Task: estimate the optB88-vdW//r2SCAN+rVV10 result for the reaction O-H* + Mo(MeCp)(CO)2(NO) → O-Mo(CO)2(NO)* + MeCpH (Mo(MeCp)(CO)2(NO) = dicarbonyl(methylcyclopentadienyl)(nitrosyl)molybdenum) at a full inhibitor layer of (dimethylamino)trimethylsilane (bound by SiMe3(NMe2) + H* → SiC3H9* + C2H7N; 2.7 per nm²), less one molecule per cell, on amorphous Al$_{2}$O$_{3}$ surface with an OH density of 7.2 nm⁻² (A = 1.11 nm² per cell) (remark: not checked against measurements; an unconfirmed saddle; one patch of a glass that a learned potential made; the slab has a lower form).
Answer: apparent activation energy relative to the separated reactants 0.53 eV, E$_{TS}$ − E$_{IS}$, with the adsorbed state as initial state (IS) 1.56 eV and transition-state energy difference between the inhibited and uninhibited surfaces (inhibited − uninhibited, each at its best site) 0.53 eV

Q: What does r2SCAN molecular dynamics give for one impact of a neutral 25 eV He atom on bare W(100) surface (projectile launched perpendicular to the surface, aimed to miss top-layer tungsten by 1.87 Å and tungsten 1.5 Å deep by 0.60 Å, 0 K substrate, depths taken from the highest host atom, negative above it) (remark: one trajectory, not a mean)?
A: The instantaneous projectile kinetic energy (t = 0.4 fs) is 24.91 eV, the instantaneous projectile kinetic energy (t = 2.3 fs) is 24.73 eV, the instantaneous projectile kinetic energy (t = 4.1 fs) is 24.30 eV, the instantaneous projectile kinetic energy (t = 6.1 fs) is 23.40 eV, the instantaneous projectile kinetic energy (t = 8 fs) is 21.76 eV and the instantaneous projectile kinetic energy (t = 10.1 fs) is 17.96 eV.

Q: What does r2SCAN ΔSCF on r2SCAN+rVV10 geometries give for a C atom (bonded to 3 H and N; one of 9 alike) of intact adsorbed Ta(NMe2)5 on pristine Mo(110) (surface coverage 0.89 nm⁻²) (remark: not checked against measurements; partly dissociated, with a bond stretched by over 18%; at best metastable, as a reacted form is lower)?
A: The ΔBE(C 1s) vs. C bonded to 3 H and N in Ta(NMe2)5(g), after adding the work function Φ of the adsorbate-free surface is -0.46 eV, the initial-state part of the C 1s shift (relative to C bonded to 3 H and N in gaseous Ta(NMe2)5, after adding the adsorbate-free surface's work function) is 1.82 eV and the final-state (screening) part of the C 1s shift (relative to C bonded to 3 H and N in gaseous Ta(NMe2)5, after adding the adsorbate-free surface's work function) is -2.28 eV.

Q: What does ωB97M-V without VV10//ωB97X-D3(BJ) give for gaseous MoOCl4 (name: tetrachlorooxomolybdenum)?
A: The μ$_{tot}$ is 0.01 D.

Q: What does GGA-PBEsol give for monoclinic (P21/c) HfO2 with La on 6.25% of the cation sites and Nb on 6.25% of the cation sites (clamped to the polar phase's (001) plane at -2% biaxial strain, in its own lowest orientation, one quasi-random Hf28La2Nb2O64 cell) (remark: not checked against measurements)?
A: The mean static relative permittivity at constant strain is 19.6, the clamped out-of-plane static dielectric constant with the long axis normal to the film and the 2-fold axis in-plane is 16.2, the ⟨ε$_{∞}$⟩ is 5.11, the smallest principal component of the clamped static dielectric tensor is 16.0, the intermediate principal static dielectric constant at constant strain is 20.2 and the highest principal static relative permittivity at constant strain is 22.4.

Q: What does r2SCAN meta-GGA give for InP (F-43m) with Si on 3.7% of the P sites (7.3×10²⁰ cm⁻³) (periodic array of neutral dopants, at the undoped r2SCAN+rVV10 lattice, no spin-orbit coupling) (remark: not checked against measurements)?
A: The zone-folding-corrected Fermi velocity ratio v$_{F}$(doped)/v$_{F}$(undoped band) is 0.99, the spectral weight of the band crossing E$_{F}$ after unfolding is 75 %, the silicon admixture in the band at the Fermi energy is 9.4 % and the pre-doping band weight on the replaced atom at E$_{F}$ is 2.7 %.

Task: estimate the r2SCAN+rVV10 result for one triplet O2 molecule in amorphous hydrogenated silicon carbide (a-SiC:H) containing 42 at.% hydrogen (Si$_{40}$C$_{44}$H$_{60}$ model) (energetically preferred site in one glass model, centered 2.92 Å from the nearest atom of the unperturbed network, closest approach O–H at 2.63 Å, guest at rest) (remark: the glass is a bond-switching model; the search can miss sites where the gas takes an electron or reacts).
Answer: harmonic vibrational frequency of the guest's highest mode with the glass atoms frozen 1610 1/cm, harmonic wavenumber ν̃ of the 2nd highest guest mode in a rigid glass matrix 70 1/cm, 3rd highest harmonic vibrational wavenumber of the guest in the rigid glass 60 1/cm, harmonic vibrational frequency of the guest's 4th highest mode with the glass atoms frozen 50 1/cm, harmonic vibrational frequency of the guest's 5th highest mode with the glass atoms frozen 40 1/cm and harmonic vibrational frequency of the guest's 6th highest mode with the glass atoms frozen 30 1/cm

Q: What does r2SCAN+rVV10 with HSE06 band edges give for a Sb dopant on a W site ($\mathrm{Sb_{W}}$) in 2H-WSe$_{2}$ (remark: such peaks were too low in GaN; this method missed its lab check on levels)?
A: The emission maximum assuming radiative electron capture by a center of charge 0 is 0.91 eV.

Task: estimate the r2SCAN+rVV10 result for an unsupported 8-cation-layer (011) slab cleaved from ferroelectric o-HfO$_{2}$ (Pca21) (bulk P along [001], H$_{2}$O surface density of 4 per 37 Å² on each of the two faces) (remark: not checked against measurements).
Answer: mean nearest-neighbor cation–anion distance in cation layer 1 from the polarization's positive face 2.117 angstrom, mean nearest-neighbor cation–anion distance in cation layer 2 from the polarization's positive face 2.129 angstrom, mean nearest-neighbor cation–anion distance in cation layer 3 from the polarization's positive face 2.120 angstrom, mean nearest-neighbor cation–anion distance in cation layer 4 from the polarization's positive face 2.118 angstrom, mean nearest-neighbor cation–anion distance in cation layer 5 from the polarization's positive face 2.116 angstrom and mean nearest-neighbor cation–anion distance in cation layer 6 from the polarization's positive face 2.122 angstrom

Q: What does HSE06 ΔSCF on r2SCAN+rVV10 geometries give for an O atom (in C6H17HfN2O2; bonded to O and Hf) of the adsorbed product of the step O-Hf(NEtMe)3* + H2O2 → O-Hf(NEtMe)2(OOH)* + HNEtMe (earlier: Hf(NEtMe)4 binds at O-H and loses NEtMe as HNEtMe) on (101) face of alpha-cristobalite SiO$_{2}$ carrying 4.9 hydroxyls per square nanometre as single silanols (surface coverage 0.61 nm⁻²) (remark: its lab check passed, but had no case like this; the product may have lower forms; less sure, as electrons probably drifted into a level that the hole pulls down)?
A: The O 1s binding energy (referenced to the vacuum level of the adsorbate-free surface, calibrated to one measured line) is 537.83 eV and the XPS chemical shift of O 1s from the substrate component is -0.12 eV.

Task: estimate the rev-vdW-DF2 on r2SCAN+rVV10 geometries result for single Sn atom on free-standing ML 1T-SnS$_{2}$ with a top-bottom S vacancy pair at the shortest possible separation (remark: not checked against measurements).
Answer: through-sheet diffusion barrier from the deepest site 1.66 eV

Q: What does transition-state theory on rev-vdW-DF2//r2SCAN+rVV10 (no better than guessing on published processes) give for the initial uptake of (cyclopentadienyl)tris(dimethylamido)hafnium after the inhibitor C6H6 (100 Pa; a layer with a one-molecule gap in each cell wherever it stays) on bare W(110) versus amorphous SiO2 with 4.1 OH per nm² (precursor at 10 Pa) (remark: this method missed its lab check on sticking probabilities; first steps on ideal surfaces, not a film's selectivity; one patch of a glass that a learned potential made; the limits are for a further step that takes 1 s or no time; the slab has a lower form; this approach missed its lab check on selectivity; uptake on W(110) is rough)?
A: The lower limit of log10 of the uptake-rate ratio W(110)/SiO$_{2}$ at 150 °C is -3.8 and the upper end of the range of log10(rate on W(110) / rate on SiO$_{2}$) for uptake at 150 °C is 0.0.

Q: What does r2SCAN+rVV10//rev-vdW-DF2 give for the reaction Co(Me-amd)2* + H* → Co(Me-amd)* + HMe-amd* on Al/Co-terminated CoAl(110) (HMe-amd: N,N'-dimethylacetamidine, Me-amd: N,N'-dimethylacetamidinate) (remark: this method puts whole depositions too far uphill; the energy of spin polarization is rev-vdW-DF2's; the slab's lower magnetic state isn't used)?
A: The energy change of the surface reaction, each species adsorbed on its own is 0.66 eV.

Task: estimate the r2SCAN+rVV10 result for an unsupported 5-cation-layer (111) slab cleaved from ferroelectric o-Hf$_{0.5}$Zr$_{0.5}$O$_{2}$ (Pca21) (polar c axis, alternating Hf and Zr planes, 1×2 supercell, 3 F⁻ adsorbed on the positive surface and 3 O replaced by F on the negative surface per 91 Å² cell) (remark: not checked against measurements).
Answer: cation layer 1 effective coordination number (layers numbered from the +P face) 5.8, cation layer 2 effective coordination number (layers numbered from the +P face) 6.9, cation layer 3 effective coordination number (layers numbered from the +P face) 6.7, cation layer 4 effective coordination number (layers numbered from the +P face) 6.7 and cation layer 5 effective coordination number (layers numbered from the +P face) 5.9

Q: What does r2SCAN-D4//ωB97X-D3(BJ) give for the gas-phase abstraction Ru(EtCp)2 + OH → Ru(cyclo[C(CH2CH2)CHCHCHCH])(EtCp) + H2O (remark: the same calculation in ωB97M-V missed its lab check on transition metals' reaction enthalpies)?
A: The enthalpy change from reactants to products at 298 K is -77.3 kJ mol⁻¹.

Task: estimate the RPBE//r2SCAN+rVV10 result for the etch step *AlCl + *Cl → AlCl2(g) (the Al is an adatom, and takes Cl from the terrace) on RuAl(110) with 4.0 Cl per nm² on its terrace (surface area of 1.00 nm² per cell) (remark: not checked against measurements; its electronic state is in doubt; r2SCAN+rVV10's magnetism here may be an artefact).
Answer: kinetic barrier 0.22 eV and backward barrier from the adsorbed product state 0.18 eV